With r2SCAN+rVV10, we obtain for Br$_{2}$Ca$_{2}$ClFILi (P-1) an elastic shear modulus of 7 GPa and a modulus of elasticity of 18 GPa. Calculations on C (Fd-3m) with derived from a search for surface states (r2SCAN) (remark: may differ on a face or cut of like energy) yield a semi-local surface gap normalised to the bulk value, E$_{g}$,surf/E$_{g}$,bulk of 45 %. Calculations on InTa3S6 (R32) with r2SCAN+rVV10 yield a formation energy per atom of -1.14 eV atom⁻¹. With DFT (r2SCAN), we obtain for PtRh (R-3m) a V/N of 14.5 Å3/atom. Calculations on AsSSc (Cmce) with DFT (r2SCAN) yield a magnetic moment of 0.00 Bohr magnetons per atom. Calculations on Mn$_{2}$O$_{6}$SbSc (P1) with r2SCAN+U yield a calculated E$_{gap}$ of 2.28 eV. Calculations on the chalcopyrite-type BeP$_{2}$Si(110) surface with DFT (r2SCAN) yield a valence band maximum below the vacuum level of 5.85 eV. Calculations on NiGa2O4 (Imma) with DFT (r2SCAN) yield a calculated density of 6.16 g/cm^3, an energy relative to competing phases of -38 meV atom⁻¹ and a cohesive energy per atom of 4.93 eV atom⁻¹. Calculations on K3TlSnO2F4 (Aea2) with r2SCAN+rVV10 yield a magnetic moment of 0.00 Bohr magnetons per atom. Calculations on Ac5Rh2O12 (C2/m) with DFT (r2SCAN) yield a calculated E$_{gap}$ of 0.00 eV. Calculations on Al$_{9}$Ir$_{3}$La$_{2}$ (Cmcm) with DFT (r2SCAN) yield a K$_{0}$ of 130 GPa. With r2SCANh, we obtain for IrO$_{6}$Ti$_{2}$ (P4$_{2}$/mnm) a calculated smallest valence-to-conduction band separation at the same k-point of 0.86 eV, a calculated density of 6.77 g/cm^3 and an energy relative to competing phases of 73 meV atom⁻¹.